Simulation summary

* reaction Ru(CH2CHCHCH2)(PhEt)* + O* → Ru(CH2CHCHCH2)* + cyclo[C(CH2CH3)(O)CHCHCHCHCH]* on Ru(0001) precovered with 7.5 O per nm², 1.59 nm² cell, PhEt: ethylbenzene: rev-vdW-DF2 (remark: the barrier may be far too high, as the path may not begin at the reactant's lowest pose; the barrier may be too low, as DFT didn't follow the whole path; DFT didn't follow the whole path) dTS(Ru-C), breaking bond 2.70 Å, C-O bond length in the transition state (forming bond) 1.48 Å, transition-state imaginary-mode wavenumber with immobile slab atoms, sign dropped 168 1/cm, q_Bader(ads) at the TS -0.20 e, zero-point energy correction to the forward activation energy 0.06 eV
* bare InAs(110), recoil ejection of In from the surface, kick along the outward normal to the In atom, which has 3 In-As bonds to the surface and lies 0.72 Å below the highest atom, 1.57 nm² cell at 0 K, one trajectory after a recoil of 6.49 eV: r2SCAN molecular dynamics potential energy gain after 139.29 fs 3.81 eV, potential energy gain after 162.51 fs 4.25 eV, potential energy gain after 193.27 fs 4.69 eV, potential energy gain after 227.64 fs 4.91 eV
* Si(100)-(2×1), with one Cl on each dimer atom, C atom (in C4H11N; bonded to 3 C and N) of reacted tBuNH2 (bonded to the surface, from which Cl came loose), coverage 0.85 per nm²: r2SCAN+rVV10 (remark: other products may be lower) min. C-C bond distance 1.51 Å, maximum C–C bond length 1.53 Å, bond length d(C-N) 1.54 Å, z coordinate relative to the highest non-hydrogen atom of the slab without adsorbate 1.2 Å
* gaseous Cr(C2Me2)(CO)4, name: (2-butyne)tetracarbonylchromium: binary-encounter-Bethe (BEB) theory on G0W0 levels//ωB97X-D3(BJ) (remark: not checked against measurements) maximum total electron-impact ionization cross section 26.5 Å², energy of the electron-impact ionisation cross-section maximum 86 eV
* pristine (001) facet of monoclinic-phase HfO2, ordered monolayer of the carboxylic acid C12H25NO2 (R-COOH → RCOO* + H*, R = 11-aminoundecyl, H* on a surface anion), 2.53 molecules per nm², 2 per cell: BEEF-vdW on rev-vdW-DF2 geometries (remark: not checked against measurements; the surface may rebuild to a lower form; includes a rearrangement of the surface) grafting energy per molecule from the vapour onto the ungrafted surface (favourable when negative) -2.77 eV
* hydroxyl-covered α-Al2O3(0001) surface bearing 15.3 bridging OH groups nm⁻², reaction O-H* + O-SiH3* → (O)2SiH2* + H2 (later ligand exchange; following O-H* + SiH3(NiPr2) → O-SiH3* + HNiPr2; the grafted Si is bonded to one O of the surface), 1.37 nm² cell: HSE06-D3(BJ)//r2SCAN+rVV10 (remark: not checked against measurements) energy change of reaction to the separated products at the most favorable site identified -0.28 eV
* barium-doped HfO2 in the polar Pca2_1 phase, Ba on 6.25% of cation sites with compensating V_O on 3.12% of O sites, clamped to the polar phase's (111) plane at -2% biaxial strain, in its own lowest orientation, one quasi-random Hf30Ba2O62 cell: PBEsol (remark: not checked against measurements) min(apc, bpc, cpc) 4.978 Å, middle pseudocubic lattice parameter 5.068 Å, longest pseudocubic lattice constant 5.235 Å
* Si dangling bond bonded to two Si atoms and one Ge atom near the interface of a HfO2/SiO2 gate stack on strained Si0.75Ge0.25(001), Si0.75Ge0.25 at the in-plane lattice constant of Si, 0.4 Å into the Si0.75Ge0.25 from interface 1, the upper (001) face of Si0.75Ge0.25 against SiO2, total charge 0, reaction: Si• + NH3 → Si-NH2 + H: RPBE + transition-state theory with a kT/h prefactor (remark: one path at one site in one model; the bonds that change differ from those named; the released atom ends up bonded, not free; not checked against measurements) log₁₀ of the forward reaction rate (s⁻¹) including zero-point energy at 125 °C -2.8, log₁₀ of the forward reaction rate (s⁻¹) including zero-point energy at 400 °C 3.8
* silicon-rich a-SiN:H ([H] = 13 at.%, cell composition Si52N56H16), reaction Si-H + HBr → Si-Br + H2 of one molecule with one Si-H bond, at one 1.48 Å bond picked as typical, with the attacked Si bonded to 1 H, 2 N and 1 Si, and the leaving H to 1 Si: r2SCAN+rVV10 (remark: this method missed its lab check on reaction energies; the glass is a bond-switching model) final-state energy relative to the free reactant molecule and pristine glass (by-product in the gas phase, negative if exoergic) -0.12 eV
* third transition state in the aqueous cleavage of the Si-Si bond of SiF3-SiH2CH3 (a cluster model of carbon-doped silicon) by water, 3 further explicit waters, in pure water, associative path; at this point: Si-Si breaks and H transfer: ωB97M-V/SMD//B3LYP-D4 Wiberg bond index of the Si–Si bond to the leaving group 0.30, IAO-derived charge of the silicon center 1.91 e, IAO charge on the leaving Si 0.32 e
* the aqueous equilibrium [Bi(NH2OH)(H2O)7]³⁺ + NH2OH ⇌ [Bi(NH2OH)2(H2O)6]³⁺ + H2O, ligand, in any protonation state: hydroxylamine: ωB97M-V/SMD//B3LYP-D4 with 12 explicit outer waters (remark: this method missed its lab check; the method's mean absolute error on like measurements is 2.5 log units) log10 of the complex formation constant at 25 °C 3.1, ΔG° of reaction at 25 °C -17.8 kJ/mol
* near-interfacial As vacancy in the Al2O3/InAs(001) heterostructure (In-terminated substrate), 2.0 Å into the InAs from interface 1, the upper cation-terminated (001) face of InAs against Al2O3: HSE06 (remark: one site in one model; one charge is only metastable; includes a wider rearrangement of the stack; the defect moves or rebonds away from this site; this method missed its lab check) +3/+2 CTL relative to the InAs VBM 0.39 eV, 0/-1 CTL relative to the InAs VBM 1.02 eV, -1/-2 CTL relative to the InAs VBM 1.87 eV, -1/-3 CTL relative to the InAs VBM 1.50 eV
* amorphous In-Zn oxide (In:Zn = 2:1), In atom (bonded to 6 O; 3.85 Å from the defect) at interstitial H (charge -1; as a hydroxyl; nearest metals In at 2.2 Å, In at 2.5 Å, Zn at 2.5 Å, In at 2.9 Å and Zn at 3.2 Å): LAK on r2SCAN geometries (remark: such values missed their lab check, which had only other elements; a learned potential made the glass; it may ionize in a larger cell; metals trap two of the electrons, and in HSE06 such forms are almost never as stable as charge +1) C_Q (e²qQ/h) of ¹¹⁵In 44 MHz
* monoclinic ZrO2, aluminum–fluorine defect pair (Al_Zr–F_i), charge -1, spin 1/2, about C1 symmetry, nucleus: Zr with 7 O at 2.09 to 2.29 Å and 1 F at 2.15 Å, 2.21 Å from the atom with the most spin: HSE06 (remark: this charge is never the stable one) ⁹¹Zr quadrupole coupling constant CQ -27.3 MHz, nuclear quadrupole coupling asymmetry η 0.66, Voronoi spin population of the atom -0.015 electrons, spin-up minus spin-down s occupation in the atom's PAW sphere -0.003 electrons, PAW-sphere p spin population of the atom -0.001 electrons, d contribution to the site's PAW-sphere spin magnetisation -0.011 electrons
* monoclinic Ga2O3, nitrogen–vacancy defect pair (N_O–V_Ga), on the Ga site with 4 O neighbours at a mean 1.84 Å and the O site with 3 Ga neighbours at a mean 1.87 Å, net spin 0 μB at charge -2 and 1 μB at charge -3: r2SCAN (remark: one charge is never the lowest (negative U); a lower electronic state was found; the pair isn't bound at some charges; one vibration describes it poorly; the host also self-traps holes; such barriers missed their lab check, and real ones can be far lower) classical h⁺ capture barrier (CCD curve crossing, q_initial = -3) 0.12 eV
* Ni in fcc Rh (at the Σ5 (001) twist GB), substituting for Rh, 1.38 solute atoms per nm²: r2SCAN + Landauer transport (remark: this method missed its lab check on pure metals' clean boundaries; what a magnetic solute adds depends strongly on the functional; the functionals differ on the solute's moment; may not be converged) impurity-induced excess boundary resistance (resistance × area) 0.025 fΩ m², area-specific resistance 0.424 fΩ m², mean probability of electron backscattering at the interface 50.2 %, specific Landauer conductance (per unit area) 1.185 ×10¹⁵ S/m²